DFT results

formula; space group; case; functional; remark; surface formation energy [J m-2]
FePd (101) surface; I41/amd, tetragonal; -; DFT (r2SCAN); -; 1.78
CsMn4AsTe3; Amm2; (001) surface; r2SCAN+rVV10; -; 0.22
Ga2SnTe; I-42d; (211) surface; r2SCAN+rVV10; -; 0.64
Ca2Ni2O5 (130) surface; Pbam, orthorhombic; -; DFT (r2SCAN); -; 1.09
Ba3Sn4Ge2 (010) surface; Pnma, orthorhombic; -; DFT (r2SCAN); -; 0.42
RuOs2O6 (110) surface; Pbcn, orthorhombic; -; DFT (r2SCAN); -; 1.77
V4Pd; I4/m; (310) surface; r2SCAN+rVV10; -; 2.92
Fe4CoSiB2 (001) surface; I4/mcm, tetragonal; -; DFT (r2SCAN); -; 2.20
LiAlW2N4 (101) surface; Pnnm, orthorhombic; -; DFT (r2SCAN); -; 2.74
K2NiF4-type Ca2GeO4 (110) surface; -; -; DFT (r2SCAN); -; 1.08
Be6In5Al7Si6N24 (120) surface; P1, triclinic; -; DFT (r2SCAN); -; 1.77
VPt3 (211) surface; Pm-3m, cubic; -; DFT (r2SCAN); -; 2.23
Cr6Co3NiSi2C2 (031) surface; Ima2, orthorhombic; -; DFT (r2SCAN); -; 2.75
PdTiO4; P2/c; (111) surface; DFT (r2SCAN); -; 1.30
K2Sn2Se3 (021) surface; Pmmn, orthorhombic; -; r2SCAN+rVV10; perhaps lowered by a distortion; 0.20
tetragonal Mo5Si3 (211) surface; -; -; DFT (r2SCAN); -; 2.53
SrCaAu2As2 (201) surface; Pnnm, orthorhombic; -; r2SCAN+rVV10; -; 0.86
HgSnAs2 (001) surface; I-42d, tetragonal; -; r2SCAN+rVV10; -; 0.65
Nb2V4O9; Cc; (11-1) surface; DFT (r2SCAN); may be polar; 1.50
Ba2Sr2Mn2TaSbO11F (100) surface; I41, tetragonal; -; DFT (r2SCAN); -; 0.97
CaPb(BO3)2; R-3; (10-14) surface; DFT (r2SCAN); -; 0.79
Co2Rh; P63/mmc; (0001) surface; DFT (r2SCAN); -; 2.50
Cs2TiS3 (111) surface; Cmcm, orthorhombic; -; r2SCAN+rVV10; -; 0.30
ZnAl2S4 (001) surface; P21, monoclinic; -; DFT (r2SCAN); -; 0.19
CuAlSeS; Pna21; (010) surface; DFT (r2SCAN); -; 0.50
Cr2Mn; P-3m1; (10-11) surface; r2SCAN+rVV10; -; 2.17
Fe7Co3Al10 (20-1) surface; P2/m, monoclinic; -; DFT (PBEsol); -; 2.39
HfTa2W2B4C3 (20-23) surface; P-6m2, hexagonal; -; DFT (PBEsol); -; 3.60
InGaGe2Te (112) surface; Imma, orthorhombic; -; r2SCAN+rVV10; -; 0.71
MnHfO3 (11-20) surface; R3c, rhombohedral; -; r2SCAN+U; -; 1.57
VMn4B3 (112) surface; I4/mcm, tetragonal; -; DFT (r2SCAN); -; 2.55
Hf2VRu3 (10-12) surface; P-3m1, trigonal; -; DFT (r2SCAN); -; 2.38